Computed values

We ran r2SCAN on B<sub>29</sub>Ba<sub>5</sub>O<sub>4</sub> (space group P2<sub>1</sub>/c) and found that its E<sub>f</sub> is -0.9 eV atom⁻¹.
We ran r2SCAN on Ba2Ca3O5 (space group R-3m) and found that its E<sub>f</sub> is -3.0 eV atom⁻¹.
When CrS<sub>3</sub>Sm (space group Pnma) is calculated with r2SCAN, the E<sub>f</sub> is -1.7 eV atom⁻¹.
We ran r2SCAN on Mn22RuB6 (space group Cm) and found that its E<sub>f</sub> is -0.2 eV atom⁻¹.
When NbWS4 (space group Pmma) is calculated with r2SCAN+rVV10, the E<sub>f</sub> is -1.1 eV atom⁻¹.
We ran r2SCAN+U on CoKO<sub>2</sub> (space group I-42d) and found that its E<sub>f</sub> is -1.4 eV atom⁻¹.
As measured, CsF2H (I4/mcm) has a formation enthalpy of -923.8 kJ/mol, or -2.394 eV/atom (single crystal, 298 K). When tetragonal CsF<sub>2</sub>H is calculated with r2SCAN, the E<sub>f</sub> is -2.4 eV atom⁻¹.
When Sn3SiO5 (space group Pbcm) is calculated with r2SCAN+rVV10, the E<sub>f</sub> is -1.9 eV atom⁻¹.
When Ti2NiB3 (space group Cmcm) is calculated with r2SCAN, the E<sub>f</sub> is -0.9 eV atom⁻¹.
We ran r2SCAN on La<sub>2</sub>MoO<sub>5</sub> (space group P4/m) and found that its E<sub>f</sub> is -3.2 eV atom⁻¹.
When B<sub>3</sub>W<sub>3</sub>Zr<sub>2</sub> (space group C2/m) is calculated with r2SCAN, the E<sub>f</sub> is -0.5 eV atom⁻¹.
When Al<sub>2</sub>O<sub>5</sub>Sn<sub>2</sub> (space group P-1) is calculated with r2SCAN+rVV10, the E<sub>f</sub> is -2.5 eV atom⁻¹.